VSi (space group Fm-3m, no. 225) by PET-OMat-S (machine-learned potential) -> energy relative to the P213 structure 428.1 meV/atom
FeSi (space group P63/mmc, no. 194), starting from the wurtzite structure by MACE-MPA-0 (machine-learned potential) -> energy relative to the P213 structure 729.4 meV/atom
PtSbSe (space group Pmn21, no. 31) by HSE06 (remark: doubtful: it includes the strain energy of another functional's geometry) -> energy relative to the P213 structure 24.18 meV/atom
TaGe (space group P63/mmc) by revTPSS (remark: doubtful: it includes the strain energy of another functional's geometry) -> energy relative to the P213 structure 173.9 meV/atom